First-principles data

Compound  Symmetry  Case  Theory  Remark  Result
barium palladium fluoride (BaPdF$_{4}$)  I4/mcm  -  r2SCAN + SOC  The undoped crystal's own electrons and holes change the coefficient by 10 μV/K or more up to 10¹⁸ per cm³ at 900 K, and the second set's often at heavier doping and lower temperature too. Those values hang on the gap, and on giving electrons and holes the same relaxation time. r2SCAN usually makes a gap too narrow. HSE06 gives these bands a gap of 3.75 eV; The holes are so heavy that they may hop rather than move in bands, which the calculation assumes  intrinsic electrical conductivity in the a direction divided by the relaxation time at 900 K 0.00012 ×10¹⁸ per Ω m s; undoped conductivity σ along lattice vector c divided by scattering time τ at 900 K 0.00024 ×10¹⁸ per Ω m s
rock-salt KCl  Fm-3m  electrons  r2SCAN + SOC  -  peak relaxation-time-normalized power factor at 300 K 2.8 ×10¹⁰ W/(m K² s); peak relaxation-time-normalized power factor at 600 K 7.7 ×10¹⁰ W/(m K² s); peak relaxation-time-normalized power factor at 900 K 14 ×10¹⁰ W/(m K² s)
Ag$_{2}$InGaTe$_{2}$Se$_{2}$  C2  -  r2SCAN+rVV10  -  averaged Ag self-IFC 49 N/m; averaged In self-IFC 125 N/m; averaged Ga self-IFC 136 N/m; averaged Te self-IFC 122 N/m; averaged Se self-IFC 116 N/m
AgInCr4S8  F-43m  -  r2SCAN  -  minimum Cr–S interatomic distance 2.38 angstrom; minimum Ag–S interatomic distance 2.47 angstrom; minimum In–S interatomic distance 2.47 angstrom
gallium sulfide (GaS)  R3m  at T = 600 K  r2SCAN+rVV10  -  median mean free path of heat carriers 54 nm; median v$_{g}$ of heat-carrying phonons 2.6 km/s; median phonon lifetime (heat-carrying modes) 18 ps
mercury zinc selenide (HgZn$_{2}$Se$_{3}$)  Cc  -  r2SCAN  -  n for E ∥ (θ = 36° from z, φ = 180° from x) 2.772; refractive index for light polarized along the b axis 2.792; n for E ∥ (θ = 54° from z, φ = 0° from x) 2.815
nickel iron selenide (Ni$_{3}$FeSe$_{4}$)  P$\bar{4}$3m  -  r2SCAN  -  heat of formation -0.33 eV/atom
Sr$_{2}$FeCrAsO$_{3}$  P4/nmm  -  r2SCAN  -  vibrational free energy at 50 K 49 meV/atom; vibrational free energy at 100 K 46 meV/atom; vibrational free energy at 200 K 34 meV/atom; vibrational free energy at 298 K 12 meV/atom; vibrational free energy at 600 K -95 meV/atom; vibrational free energy at 1000 K -295 meV/atom
calcium gallium nitride (Ca$_{3}$Ga$_{2}$N$_{4}$)  C2/c  at T = 300 K  r2SCAN  -  κ$_{L}$ ∥ a (within one 100 nm grain) 3.2 W/mK; b-axis lattice thermal conductivity of a single 100 nm grain 3.1 W/mK; c-axis κ$_{ph}$ within one 100 nm crystallite 3.8 W/mK
zirconium nickel ruthenium antimonide (Zr$_{2}$NiRuSb$_{2}$)  I$\bar{4}$2d  -  r2SCAN  signs depend on the cell's orientation  clamped-ion electro-optic coefficient r$_{63}$ -0.54 pm/V; clamped-ion electro-optic coefficient r$_{41}$ -0.54 pm/V
ZnRh2Se4  Fd-3m  electrons  r2SCAN + SOC  The undoped crystal's own electrons and holes change the coefficient by 10 μV/K or more up to 10¹⁸ per cm³ at 600 K and up to 10¹⁹ at 900 K, and the second set's often at heavier doping and lower temperature too. Those values hang on the gap, and on giving electrons and holes the same relaxation time. r2SCAN usually makes a gap too narrow. HSE06 gives these bands a gap of 1.17 eV  Seebeck coefficient (1e+18 cm⁻³ doping, 900 K) -331 uV/K; Seebeck coefficient (1e+19 cm⁻³ doping, 900 K) -354 uV/K; Seebeck coefficient (1e+20 cm⁻³ doping, 900 K) -285 uV/K; Seebeck coefficient (1e+21 cm⁻³ doping, 900 K) -139 uV/K
Ag5AsSe4  P1  -  r2SCAN + SOC  The undoped crystal's own electrons and holes change the coefficient by 10 μV/K or more up to 10¹⁸ per cm³ at 900 K, and the second set's often at heavier doping and lower temperature too. Those values hang on the gap, and on giving electrons and holes the same relaxation time. r2SCAN usually makes a gap too narrow. HSE06 gives these bands a gap of 1.52 eV  undoped electrical conductivity over relaxation time at 600 K 0.00024 ×10¹⁸ per Ω m s; undoped electrical conductivity over relaxation time at 900 K 0.014 ×10¹⁸ per Ω m s
inverse perovskite Ti$_{3}$AlN  -  -  r2SCAN  has imaginary modes  frequency of the most unstable phonon mode -117 cm^-1; largest phonon frequency in the Brillouin zone 640 cm^-1
sodium gold fluoride (NaAuF$_{4}$)  I4/mcm  -  r2SCAN  -  static dielectric constant 4.9
CaCu5-type LaCu$_{5}$  -  -  r2SCAN  -  energy below which phonons contribute half of the electrical resistivity at 77 K 10 meV
Ba2SrIn2O6  I4/mmm  at 300 K  r2SCAN  -  median mean free path of heat carriers 7.1 nm; median v$_{g}$ of heat-carrying phonons 2.5 km/s; median phonon lifetime (heat-carrying modes) 3.8 ps
Cu3O2(AsF6)  C2/m  -  r2SCAN+rVV10  has imaginary modes; without LO-TO splitting  highest optical phonon frequency at Γ 784 cm^-1
BaGeSe$_{3}$  Cmce  -  r2SCAN+rVV10  -  rms displacement u$_{rms}$ of Ba along [100] at T = 298 K 0.154 angstrom; root mean square displacement (RMSD) of Ba along the crystallographic b axis at 298 K 0.116 angstrom; Ba c-axis RMS displacement at 298 K 0.126 angstrom; rms displacement u$_{rms}$ of Ge along [100] at T = 298 K 0.089 angstrom; root mean square displacement (RMSD) of Ge along the crystallographic b axis at 298 K 0.118 angstrom; Ge c-axis RMS displacement at 298 K 0.119 angstrom
strontium gallium selenide (SrGa$_{2}$Se$_{4}$)  Cccm  positive charge carriers (holes)  r2SCAN + SOC  -  Seebeck coefficient (1e+18 cm⁻³ doping, 900 K) 728 uV/K; Seebeck coefficient (1e+19 cm⁻³ doping, 900 K) 530 uV/K; Seebeck coefficient (1e+20 cm⁻³ doping, 900 K) 332 uV/K; Seebeck coefficient (1e+21 cm⁻³ doping, 900 K) 139 uV/K
monoclinic Ba$_{2}$MgSi$_{2}$O$_{7}$  -  electrons in the conduction band  HSE06 + SOC  -  Seebeck coefficient (1e+18 cm⁻³ doping, 900 K) -534 uV/K; Seebeck coefficient (1e+19 cm⁻³ doping, 900 K) -337 uV/K; Seebeck coefficient (1e+20 cm⁻³ doping, 900 K) -155 uV/K
Ba$_{3}$NbP$_{3}$O  Pnma  -  r2SCAN+rVV10  without LO-TO splitting  highest optical phonon frequency at Γ 656 cm^-1
strontium nickel nitride (Sr$_{2}$NiN$_{2}$)  I4/mmm  at T = 600 K  r2SCAN  -  phonon frequency below which 50% of the heat is carried 84 cm^-1; phonon frequency below which 90% of the heat is carried 148 cm^-1
rock-salt PuBi  -  -  r2SCAN+rVV10  -  calculated band gap including spin-orbit coupling 0.00 eV
Zn$_{2}$SnGeN$_{4}$  Pmn2$_{1}$  positive charge carriers (holes)  r2SCAN + SOC  The undoped crystal's own electrons and holes change the coefficient by 10 μV/K or more up to 10¹⁸ per cm³ at 900 K, and the second set's often at heavier doping and lower temperature too. Those values hang on the gap, and on giving electrons and holes the same relaxation time. r2SCAN usually makes a gap too narrow. HSE06 gives these bands a gap of 1.94 eV  Seebeck coefficient (1e+18 cm⁻³ doping, 900 K) 671 uV/K; Seebeck coefficient (1e+19 cm⁻³ doping, 900 K) 524 uV/K; Seebeck coefficient (1e+20 cm⁻³ doping, 900 K) 332 uV/K; Seebeck coefficient (1e+21 cm⁻³ doping, 900 K) 175 uV/K